* amorphous SiO2 with 4.1 OH per nm², reaction O-H* + Ru(EtCp)2 → O-Ru(EtCp)* + EtCpH (Ru(EtCp)2 = bis(ethylcyclopentadienyl)ruthenium) at a full inhibitor layer of 1,2,4-triazole (bound by triazole + OH* → C2H2N3* + H2O; 3.4 per nm²), less one molecule per cell,, 1.45 nm² cell: rev-vdW-DF2//r²SCAN+rVV10 (remark: not checked against measurements; one patch of a glass that a learned potential made; the slab has a lower form) transition-state energy referenced to the reactants at infinite separation 1.35 eV, activation barrier from the adsorbed state 2.20 eV, ΔE_rxn (separated reactants → adsorbed products) 0.48 eV, ΔE_rxn (separated reactants → separated products) 1.69 eV
* a-Si₃N₄ with 4.3 NH₂/nm² and 4.3 NH/nm², reaction N-H* + MoOF4 → N-MoOF3* + HF at a full inhibitor layer of acetylacetone (enol) (bound by Hacac + NH2* → C5H7O2* + NH3; 3.4 per nm²), lateral cell area: 1.16 nm²: optB88-vdW//r²SCAN+rVV10 (remark: not checked against measurements; from a constrained structure, not a true saddle; its edge-sharing tetrahedra may be unusually reactive; one patch of a glass that a learned potential made; the slab has a lower form) transition-state energy referenced to the reactants at infinite separation 0.60 eV, activation barrier from the adsorbed state 1.88 eV, E_TS(inhibited) − E_TS(uninhibited), each at its best site 1.34 eV
* bare Ru(0001), reaction [C2H3O2]* + Hf(NEtMe)4 → NEtMe* + [C2H3O2]Hf(NEtMe)3* (Hf(NEtMe)4 = tetrakis(ethylmethylamido)hafnium) at a full inhibitor layer of acetic acid (bound by AcOH → C2H3O2* + ½ H2; 7.6 per nm²), less one molecule per cell,, 1.57 nm² cell: rev-vdW-DF2//r²SCAN+rVV10 (remark: not checked against measurements; from a constrained structure, not a true saddle) transition-state energy referenced to the reactants at infinite separation 2.68 eV, activation barrier from the adsorbed state 3.28 eV
* clean (110) facet of W, reaction [C5H7O2]* + MoCp2H2 → H* + [C5H7O2]MoH(C5H5)2* (MoCp2H2 = bis(cyclopentadienyl)dihydridomolybdenum) at a full inhibitor layer of acetylacetone (enol) (bound by Hacac → C5H7O2* + ½ H2; 2.7 per nm²), lateral cell area: 1.48 nm²: r²SCAN+rVV10 (remark: not checked against measurements; from a constrained structure, not a true saddle) transition-state energy referenced to the reactants at infinite separation 5.16 eV, activation barrier from the adsorbed state 5.73 eV
* amorphous Al₂O₃ with 7.2 OH per 100 Å² of surface, reaction O-H* + MoCl5 → O-MoCl4* + HCl at a full inhibitor layer of methanethiol (bound by MeSH + OH* → CH3S* + H2O; 4.5 per nm²), less one molecule per cell,, lateral cell area: 1.11 nm²: HSE06-D3(BJ)//r²SCAN+rVV10 (remark: not checked against measurements; an unconfirmed saddle; one patch of a glass that a learned potential made; the slab has a lower form) transition-state energy referenced to the reactants at infinite separation 0.27 eV, activation barrier from the adsorbed state 2.22 eV, E_TS(inhibited) − E_TS(uninhibited), each at its best site 1.72 eV
* amorphous HfO₂ with 6.7 OH per 100 Å² of surface, reaction O-H* + HfI4 → O-HfI3* + HI at a full inhibitor layer of ethanol (bound by EtOH + OH* → C2H5O* + H2O; 5.9 per nm²), lateral cell area: 1.19 nm²: HSE06-D3(BJ)//r²SCAN+rVV10 (remark: not checked against measurements; a lower path may exist; an unconfirmed saddle; one patch of a glass that a learned potential made) transition-state energy referenced to the reactants at infinite separation -0.45 eV, activation barrier from the adsorbed state 0.63 eV, E_TS(inhibited) − E_TS(uninhibited), each at its best site 2.16 eV